{"formula": "trigonal Ba-La-Ag-Sn compound BaLaAg2Sn2", "sg": "P-3m1", "xc": "PBEsol", "DOS near EF (about ±0.2 eV) [states/eV per atom]": 0.407, "G_Hill [GPa]": 28.84, "Hill-averaged Young's modulus [GPa]": 72.49, "elastic modulus C11 [GPa]": 115.2, "elastic modulus C12 [GPa]": 29.93, "elastic modulus C13 [GPa]": 30.87}
{"formula": "monoclinic hafnium molybdenum titanium silicide (HfMoTi2Si4)", "sg": "Pm", "xc": "HISS+SOC", "DOS near EF (about ±0.2 eV) [states/eV per atom]": 0.335}
{"formula": "tetragonal Y-Zr-Ni compound YZr2Ni", "sg": "P4mm", "xc": "SCAN", "DOS near EF (about ±0.2 eV) [states/eV per atom]": 0.836, "mean Fermi velocity ⟨vF⟩ [10⁵ m/s]": 3.157}
{"formula": "rhombohedral Al2Ga3N2As3", "sg": "R3m", "case": "at the lattice parameters of Ga3Al2N2P3", "xc": "r2SCAN+D4", "DOS near EF (about ±0.2 eV) [states/eV per atom]": 0.081}
{"formula": "Zr3InB4", "sg": "Pmmm", "xc": "HSE06", "DOS near EF (about ±0.2 eV) [states/eV per atom]": 0.258, "G_Hill [GPa]": 108.9, "Hill-averaged Young's modulus [GPa]": 265.3, "Voigt-Reuss-Hill Poisson ratio ν_VRH": 0.218, "polycrystalline longitudinal sound velocity [km s⁻¹]": 6.626, "vt (polycrystal) [km s⁻¹]": 3.978}
{"formula": "hexagonal WC", "sg": "P-6m2", "case": "+3% biaxial strain in the (11-20) plane", "xc": "AM05", "DOS near EF (about ±0.2 eV) [states/eV per atom]": 0.142, "E(ε) − E(0) [meV per atom]": 51.41, "avg. in-plane stress (+ = tension) [GPa]": 26.13}
{"formula": "Y3AlO", "sg": "Pm-3m", "xc": "HSE06", "DOS near EF (about ±0.2 eV) [states/eV per atom]": 0.413}
{"formula": "L12 MnPt3", "sg": "Pm-3m", "case": "+0.8% biaxial strain in the (110) plane", "xc": "WC", "DOS near EF (about ±0.2 eV) [states/eV per atom]": 0.821, "mean Fermi velocity ⟨vF⟩ [10⁵ m/s]": 4.057, "degree of spin polarisation around EF [%]": 24.13, "max. atomic spin moment ms [μB]": 3.796, "experiment": "unstrained MnPt3 (Cu3Au type, Pm-3m): ordered moment = 3.64 μB (for Mn)"}
{"formula": "orthorhombic Ti-Ni compound TiNi5", "sg": "Cmmm", "xc": "PBEsol", "DOS near EF (about ±0.2 eV) [states/eV per atom]": 1.050, "G_Hill [GPa]": 94.70, "Hill-averaged Young's modulus [GPa]": 248.5, "Voigt-Reuss-Hill Poisson ratio ν_VRH": 0.312, "polycrystalline longitudinal sound velocity [km s⁻¹]": 6.341, "vt (polycrystal) [km s⁻¹]": 3.316}
{"formula": "rhombohedral Cr-Mo compound CrMo4", "sg": "R-3m", "xc": "PBEsol", "DOS near EF (about ±0.2 eV) [states/eV per atom]": 0.676, "G_Hill [GPa]": 121.1, "Hill-averaged Young's modulus [GPa]": 316.8, "elastic modulus C11 [GPa]": 432.4, "elastic modulus C12 [GPa]": 190.0, "elastic modulus C13 [GPa]": 205.9}
{"formula": "Hf3TiC4", "sg": "Pm-3m", "xc": "LDA (VWN)", "DOS near EF (about ±0.2 eV) [states/eV per atom]": 0.139}
{"formula": "tetragonal La-Hg compound La3Hg2", "sg": "I4/mmm", "xc": "WC", "DOS near EF (about ±0.2 eV) [states/eV per atom]": 1.353}
{"formula": "tetragonal Ca-Ru-Au compound Ca3Ru2Au", "sg": "P4/mmm", "xc": "r2SCAN", "DOS near EF (about ±0.2 eV) [states/eV per atom]": 0.536, "degree of spin polarisation around EF [%]": 3.06, "max. atomic spin moment ms [μB]": 1.241}
{"formula": "hexagonal AuTa4C2S", "sg": "P-6m2", "xc": "r2SCAN", "DOS near EF (about ±0.2 eV) [states/eV per atom]": 0.305}
{"formula": "tetragonal magnesium rhodium nickel carbide (MgRh2NiC)", "sg": "P4/mmm", "xc": "HSE06", "DOS near EF (about ±0.2 eV) [states/eV per atom]": 0.082}
{"formula": "cubic Ta-Rh compound Ta3Rh", "sg": "Pm-3n", "xc": "HISS+SOC", "DOS near EF (about ±0.2 eV) [states/eV per atom]": 0.254}
{"formula": "tetragonal Mo-W compound Mo3W5", "sg": "I-4m2", "case": "at the lattice parameters of Nb3W5", "xc": "HSE06", "DOS near EF (about ±0.2 eV) [states/eV per atom]": 0.353}
{"formula": "FeB-type HfSi", "xc": "WC", "DOS near EF (about ±0.2 eV) [states/eV per atom]": 0.229}
{"formula": "orthorhombic W-Nb compound W2Nb", "sg": "Cmcm", "case": "biaxially strained by +2.4% in the (100) plane", "xc": "rMS-RPBEl", "DOS near EF (about ±0.2 eV) [states/eV per atom]": 0.460}
{"formula": "tetragonal calcium lanthanum tin oxide (CaLa2SnO)", "sg": "P4/mmm", "xc": "WC", "DOS near EF (about ±0.2 eV) [states/eV per atom]": 0.882}
{"formula": "rhombohedral tin telluride (Sn3Te4)", "sg": "R-3m", "xc": "HSE06", "DOS near EF (about ±0.2 eV) [states/eV per atom]": 0.510}
{"formula": "tetragonal lanthanum palladium manganese germanide (LaPdMnGe2)", "sg": "I-4m2", "case": "at 10 GPa", "xc": "PBEsol", "DOS near EF (about ±0.2 eV) [states/eV per atom]": 0.588, "degree of spin polarisation around EF [%]": -0.56, "max. atomic spin moment ms [μB]": 3.127}
{"formula": "tetragonal zirconium cobalt germanide (ZrCoGe2)", "sg": "P4/nmm", "xc": "PBEsol", "DOS near EF (about ±0.2 eV) [states/eV per atom]": 0.534, "G_Hill [GPa]": 86.52, "Hill-averaged Young's modulus [GPa]": 215.3, "elastic modulus C11 [GPa]": 239.9, "elastic modulus C12 [GPa]": 97.78, "elastic modulus C13 [GPa]": 101.5}
{"formula": "hexagonal La-Mg compound LaMg3", "sg": "P6_3/mmc", "xc": "r2SCAN", "DOS near EF (about ±0.2 eV) [states/eV per atom]": 0.900}
{"formula": "BaIr2Co", "sg": "R3m", "xc": "vdW-DF-C09", "DOS near EF (about ±0.2 eV) [states/eV per atom]": 0.942, "mean Fermi velocity ⟨vF⟩ [10⁵ m/s]": 2.615, "degree of spin polarisation around EF [%]": -12.73, "max. atomic spin moment ms [μB]": 1.464}
{"formula": "rhombohedral In4NAs2P", "sg": "R3m", "xc": "MS-PBEl", "DOS near EF (about ±0.2 eV) [states/eV per atom]": 0.092}
{"formula": "tetragonal La4Ca2Ge2ON", "sg": "I4/mmm", "xc": "TPSS", "DOS near EF (about ±0.2 eV) [states/eV per atom]": 0.649}
{"formula": "tetragonal Mo-Au-Al compound MoAu6Al", "sg": "P4/mmm", "xc": "LDA", "remark": "not the ground state", "DOS near EF (about ±0.2 eV) [states/eV per atom]": 0.886, "degree of spin polarisation around EF [%]": 1.50, "max. atomic spin moment ms [μB]": 0.584}
{"formula": "L12 Al3Ti", "xc": "HSE12s", "DOS near EF (about ±0.2 eV) [states/eV per atom]": 0.494, "mean Fermi velocity ⟨vF⟩ [10⁵ m/s]": 5.860}
{"formula": "tetragonal Hf-Co-Pd compound Hf4CoPd", "sg": "P4/mmm", "xc": "r2SCAN+SOC", "DOS near EF (about ±0.2 eV) [states/eV per atom]": 0.724, "max. atomic spin moment ms [μB]": 1.267, "maximum magnitude of the site-projected orbital moment [μB]": 0.057}
{"formula": "hexagonal BaGeAs", "sg": "P-6m2", "xc": "PBEsol+D3(BJ)", "remark": "doubtful", "DOS near EF (about ±0.2 eV) [states/eV per atom]": 0.486, "mean Fermi velocity ⟨vF⟩ [10⁵ m/s]": 6.143}
{"formula": "tetragonal Au-Cu-Hg compound AuCu3Hg4", "sg": "P4/mmm", "xc": "r2SCAN+SOC", "DOS near EF (about ±0.2 eV) [states/eV per atom]": 0.273}